PBEsol+U gives Cl5CoFSn [P1] a net magnetic moment μ of 0.38 μB/atom.

r2SCAN+rVV10 gives AgAlNi2O4 [I-42m] a net magnetic moment μ of 0.50 μB/atom.

r2SCAN+rVV10 predicts that V3Cu [Pm-3n] has a net magnetic moment μ of 0.37 μB/atom.

PBEsol gives Mn2Co3Ga [Cmmm] a net magnetic moment μ of 1.35 μB/atom.

r2SCAN+rVV10 predicts that MoO6TiV2 [R3] (biaxial ε∥ = +1.2%, (11-20) plane) (remark: doubtful) has a net magnetic moment μ of 0.20 μB/atom.

r2SCAN predicts that manganese diantimonide [Pnnm] has a net magnetic moment μ of 0.68 μB/atom.

PBEsol predicts that Mn2O4V [C2/m] (keeping the Zn2VO4 lattice) has a net magnetic moment μ of 1.57 μB/atom.

LDA gives InMoO4 [Cmmm] a net magnetic moment μ of 0.16 μB/atom.